Simulation summary

LiNbIrAl (space group F$\bar{4}$3m, #216) by r2SCAN meta-GGA => ΔE$_f$ -0.75 eV atom⁻¹
RbCmO2 (space group R-3m) by r2SCAN meta-GGA => electric field gradient V$_{zz}$ at Rb -10.3 ×10²¹ V/m², rubidium electric field gradient (EFG) asymmetry parameter 0.01, size of the Rb NMR quadrupolar coupling C$_Q$ 33.3 MHz, Rb NQR frequency ν$_{NQR}$ (highest line) 16.7 MHz, electric field gradient V$_{zz}$ at O 0.103 ×10²¹ V/m², oxygen electric field gradient (EFG) asymmetry parameter 0.12